According to r2SCAN + SOC, YAu2 [I4/mmm] (r2SCAN structure) has a product ρλ of resistivity and mean free path (constant mean free path, along a) of 17.2 ×10⁻¹⁶ Ω m², a product ρλ of resistivity and mean free path (constant mean free path, along c) of 14.6 ×10⁻¹⁶ Ω m² and a product ρλ of resistivity and mean free path (constant mean free path, from the conductivity's mean over directions) of 16.3 ×10⁻¹⁶ Ω m².

According to r2SCAN, an Cu atom dissolved interstitially in amorphous Zr41Si11N48 (relaxed from the largest voids, mean over sites) (remark: a learned potential made the glass) has a Bader charge of Cu (at the easiest hop's saddle) of 0.06 e, a Bader volume of Cu (at the easiest hop's saddle) of 15.1 Å³, a magnetic moment of Cu (at the easiest hop's saddle) of 0.0 μB and a distance from Cu to its nearest atom (at the easiest hop's saddle) of 1.98 Å.

According to HSE06 + Boltzmann transport with a constant mean free path, copper (Cu) (r2SCAN structure) (remark: the same calculation in r2SCAN missed its lab check) has an ordinary weak-field Hall coefficient at 295 K (negative if electron-like) of -0.375 ×10⁻¹⁰ m³/C.

According to HSE06, a V(O)-H(i) pair in monoclinic hafnia [P2_1/c, monoclinic] (in its lowest form at each charge) (remark: not checked against measurements) has a change in formation energy at a hydrostatic volume change of -1.5% (charge -1, Fermi level at the valence band top) of 22 meV, a change in formation energy at a hydrostatic volume change of +1.5% (charge -1, Fermi level at the valence band top) of -4 meV, a change in formation energy at -2% biaxial strain in the (001) plane (charge -1, Fermi level at the valence band top) of 140 meV, a change in formation energy at +2% biaxial strain in the (001) plane (charge -1, Fermi level at the valence band top) of -133 meV, a change in formation energy at -1% strain under uniaxial stress along [100] (charge -1, Fermi level at the valence band top) of 70 meV and a change in formation energy at +1% strain under uniaxial stress along [100] (charge -1, Fermi level at the valence band top) of -67 meV.

At the r2SCAN+rVV10//rev-vdW-DF2 level, the reaction CH2C* → CHC* + H* on Ir(111) precovered with 7.8 O per nm² (1.03 nm² cell) (remark: the same calculation in rev-vdW-DF2 missed its lab check on clean surfaces' barriers) shows an activation barrier from the adsorbed reactant of 1.91 eV, a reverse activation barrier from the separately adsorbed products of 0.70 eV and an energy of the transition state less that on the clean surface, both relative to the gas of 1.48 eV.

According to B3LYP-D4/C-PCM with no outer waters, [TaOF4(OH)]2- in aqueous media (octahedral, singlet) has a highest harmonic wavenumber of 3808 cm-1.

According to LC-ωPBE-D3(BJ)/SMD//B3LYP-D4, the aqueous cleavage of the Si-Si bond of SiH2(SiH3)-SiH3 (a cluster model of silicon) by water (helped by HF) (3 further explicit waters, etchant at 1 mol/L, direct path with no adduct) (remark: this method missed its lab check) has a Gibbs energy of the reactant complex relative to the separated reactants (25 °C) of 29.1 kJ/mol, a Gibbs energy of the transition state relative to the separated reactants (Si-O forms, Si-Si breaks and 4 H transfers, 25 °C) of 150.5 kJ/mol and a Gibbs energy of the product complex relative to the separated reactants (25 °C) of -26.9 kJ/mol.

At the DD-PBE0 on r2SCAN geometries level, Zn interstitial in hydrogenated amorphous silicon carbonitride (a-SiCN:H, 39 at.% H) (Fermi level at mid-gap) (remark: not checked against measurements; the glass is a bond-switching model; no lower charge was tried) shows a most stable charge state of 0.00 e.

At the PBE0-D3(BJ)//ωB97X-D3(BJ) level, Ni(C2H4)(CO)3(g) dissociating to Ni(C2H4)(CO)2(g) and CO(g) (remark: not checked against measurements) shows a bond dissociation energy at 0 K of 0.69 eV.

At the RPBE + a Boltzmann size-effect model level, LuPd2Si2 [I4/mmm] (averaged over orientations, single crystal with fully diffuse surfaces) (remark: not checked against measurements; its bulk resistivity comes from a calculation that missed its lab check) shows a square-wire resistivity at 295 K (5 nm wide) of 44.6 μΩ cm, a square-wire resistivity at 295 K (10 nm wide) of 31.8 μΩ cm, a square-wire resistivity at 295 K (20 nm wide) of 25.3 μΩ cm and a square-wire resistivity at 295 K (50 nm wide) of 21.6 μΩ cm.

At the r2SCAN+rVV10 level, the reaction BuNH2 → C4H10N* + H* (by N-H scission; BuNH2 = butylamine) on amorphous Al2O3 with 7.2 OH/nm² (1.11 nm² cell) (remark: one patch of a glass that a learned potential made; the slab has a lower form) shows a H-O distance at the transition state (a bond that the reaction forms) of 1.05 Å, a N-Al distance at the transition state (a bond that the reaction forms) of 1.86 Å, a N-H distance at the transition state (a bond that the reaction breaks) of 1.72 Å and a lower bound on the transition state's imaginary frequency of 72 cm-1.

According to harmonic transition-state theory on r2SCAN+rVV10//rev-vdW-DF2, splitting of chemisorbed SiH2Cl into adsorbed SiHCl and a hydrogen adatom on Si-terminated CoSi2(111) (remark: the same calculation in rev-vdW-DF2 missed its lab check on barriers) has a log10 of the forward rate constant in s⁻¹ (200 °C) of 12.4, a log10 of the forward rate constant in s⁻¹ (300 °C) of 12.4, a log10 of the forward rate constant in s⁻¹ (400 °C) of 12.5 and a log10 of the backward rate constant in s⁻¹ (300 °C, per site at unit coverages) of 7.7.

According to HSE06, a Zr(Y) center in rhombohedral yttrium oxyfluoride (remark: this method missed its lab check on levels) has an emission width at 300 K (hole capture at charge 0) of 0.74 eV.

According to LAK on r2SCAN geometries, a Ga atom (bonded to 5 O; 3.16 Å from the defect) at an O vacancy holding one H (charge -1; as H on metal; the missing O was bonded to 3 Ga; nearest metals Ga at 1.6 Å, Ga at 1.6 Å, Ga at 2.1 Å, Ga at 3.3 Å and Ga at 3.4 Å) in amorphous Ga2O3 (remark: such values missed their lab check; a learned potential made the glass; metals trap two of the electrons, and in HSE06 such forms are almost never as stable as charge +1) has a quadrupole coupling C_Q of ⁷¹Ga of 20.2 MHz.

At the HSE06 level, a missing nitrogen atom near the interface of Al0.25Ga0.75N coherently grown on GaN(0001) (6.1 Å into the Al0.25Ga0.75N from interface 1, the Ga face, (0001), of GaN against Al0.25Ga0.75N, at a site bonded to 1 Al + 3 Ga) (remark: one site in one model; a metastable level; this method missed its lab check) shows a vertical level above valence band of GaN (charge +3 to +2) of 1.56 eV, a relaxation energy after the vertical transition (charge +3 to +2) of 1.02 eV and a mass-weighted displacement ΔQ between the charge states (+3/+2) of 3.9 amu^½ Å.

According to PBEsol on HSE06 geometries, interstitial Pt in diamond cubic Si [Fd-3m] (charge +1, spin 1/2, about C2h symmetry, nucleus: Pt with 6 Si at 2.38 to 2.43 Å, part of the defect, 2.38 Å from the atom with the most spin) (remark: transition-metal guests' couplings missed their lab check; probably depends on the cell's size; the orbital term is left out, and may be large) has an axial ¹⁹⁵Pt hyperfine coupling b (A∥ = a + 2b) of -15.7 MHz.

According to r2SCAN, an H atom (of a hydroxyl; nearest O at 0.971 and 2.19 Å; its O has In at 2.17 Å (which has 5 O), Zn at 2.26 Å (6 O), In at 2.27 Å (5 O)) at interstitial H (charge +1; as a hydroxyl; nearest metals In at 2.5 Å, In at 2.6 Å, Zn at 2.7 Å, In at 2.8 Å and Zn at 2.8 Å) in amorphous In-Ga-Zn oxide (In:Ga:Zn = 1:1:2) (remark: such values missed their lab check, which had only other elements; a learned potential made the glass) has a quadrupole coupling C_Q of ²H of 0.284 MHz and a field-gradient asymmetry η of 0.04.

At the ωB97X-D3(BJ) level, gaseous BH2I⁻ (doublet, anion of: iodoborane) shows a B-H distance (center to ligand) of 1.204 Å, a B-I distance of 2.269 Å, a H-B-H angle of 123 degrees, a smallest H-B-I angle of 110 degrees and a largest H-B-I angle of 111 degrees.

According to LAK on r2SCAN geometries, interstitial H (charge 0; as H on metal; nearest metals Zn at 1.7 Å, Zn at 2.0 Å, Zn at 3.0 Å, Zn at 3.2 Å and In at 3.3 Å) in amorphous In-Ga-Zn oxide (In:Ga:Zn = 1:1:4) (remark: not checked against measurements; a learned potential made the glass; the structure isn't a minimum in HSE06; this form is never the stable one in HSE06) has a standard deviation of the whole ESR pattern from In, Ga and H hyperfine splittings of 15.2 mT, a standard deviation of the whole ESR pattern from In, Ga and H hyperfine splittings (without the nucleus that adds most) of 3.3 mT and a participation ratio of the spin (as a share of a cell of about 160 atoms) of 0.043.

At the HISS level, a Cr(Ga) center in IGZO (InGaZnO4) [P2/m, monoclinic] (with its cations ordered, net spin 2 μB at charge +1 and 3 μB at charge 0) (remark: such values missed their lab check) shows a vertical emission energy if radiative (electron capture at charge +1) of 0.36 eV, a vertical photoionization energy (electron release from charge 0) of 3.39 eV, a vertical emission energy if radiative (hole capture at charge 0) of 0.66 eV and a vertical photoionization energy (hole release from charge +1) of 3.68 eV.

According to PBEsol on r2SCAN geometries, the intrinsic fault in the (111) stacking of a random fcc Ir0.25Rh0.75 alloy (without segregation) (remark: the same calculation in r2SCAN missed its lab check) has a fault energy of 254 mJ/m².

According to B3LYP-D4/C-PCM, the second transition state in the aqueous cleavage of the Sn-O bond of Sn(OH)3-OIn(OH)2(H2O) (a cluster model of an oxide of In, Ga, Zn or Sn, such as IGZO or ITO) by HF2⁻ (3 further explicit waters, etchant at 1 mol/L, a path on which the metal first binds the new group; at this point: Sn-F forms) has a Sn-O distance (bond to the leaving group) of 2.127 Å, a magnitude of the imaginary frequency of 97 cm-1, a Sn-F distance (forming bond) of 3.027 Å and an angle between the forming bond and the bond to the leaving group of 79 degrees.

At the harmonic transition-state theory on RPBE//rev-vdW-DF2 level, CH3N(CH)CH(a) → CH3NCH(a) + CH(a) on the molybdenum (110) surface shows a log10 of the forward rate constant in s⁻¹ (200 °C) of 6.2, a log10 of the forward rate constant in s⁻¹ (300 °C) of 7.5, a log10 of the forward rate constant in s⁻¹ (400 °C) of 8.5 and a log10 of the backward rate constant in s⁻¹ (300 °C, per site at unit coverages) of -7.5.

At the r2SCAN+rVV10 level, polar orthorhombic (Pca21) Hf0.5Zr0.5O2 with Gd on 6.25% of the cation sites and compensating vacancies on 1.56% of the O sites ((111) film at +2% biaxial strain, one quasi-random Hf15Zr15Gd2O63 cell) (remark: not checked against measurements) shows a mean static permittivity (at fixed strain) of 26.4, a static permittivity normal to the film (at fixed strain) of 25.0, a mean optical permittivity of 4.83, a static permittivity along the long axis a (at fixed strain) of 21.4, a static permittivity along b (at fixed strain) of 27.4 and a static permittivity along the polar axis c (at fixed strain) of 30.5.